r²SCAN gives W substituting for Al at the Σ3 (111)[1-10] symmetric tilt grain boundary in CsCl-type NiAl (1.76 solute atoms per nm²) a shortest W-Ni distance of 2.57 Å, a shortest W-Al distance of 2.94 Å, a Bader charge of the W solute of 0.54 e and an expansion normal to the boundary, relative to the clean one of 0.03 Å.